Compound, Space group, Case, Theory, Result
monoclinic BeZnTeSe, Cc, -, PET-MAD-S 1.6 (machine-learned potential), transverse acoustic velocity vT in polycrystalline form 2.635 km/s; Debye temperature from elastic wave velocities 308.4 K
rhombohedral ordered AlP₀.₅Sb₀.₅, R3m, constrained to the Ga₂PSb lattice, DFT-PBEsol, frequency of the lowest Γ-point optical mode (negative values denote imaginary frequencies) 39.48 cm⁻¹